Calculated properties

ωB97M-V//ωB97X-D3(BJ) run on gaseous Ni(tmeda)(OOH)Cl, tmeda: tetramethylethylenediamine finished: energy of the singlet relative to the triplet = 41.6 kJ/mol
ωB97M-V//ωB97X-D3(BJ) run on gaseous Re(SiH3)Cl4 (remark: the singlet is spin-contaminated, so the true gap may be twice this; strong spin-orbit coupling is left out) finished: energy of the singlet relative to the triplet = 32.3 kJ/mol